DFT results

Hg6S4SeTe (space group Cm) by Stillinger-Weber (force field) → lowest optical phonon at the zone centre (negative if imaginary) 39.49 cm⁻¹
CeCu2Si2 (space group I4/mmm), at 8 GPa by MACE-MPA-0 (machine-learned potential) → lowest optical phonon at the zone centre (negative if imaginary) 91.58 cm⁻¹
Gd2Pd6In (space group P-3m1) by r²SCAN → lowest optical phonon at the zone centre (negative if imaginary) 59.78 cm⁻¹
LaNi2Ga (space group P6_3/mmc) by HSE06 → lowest optical phonon at the zone centre (negative if imaginary) 48.43 cm⁻¹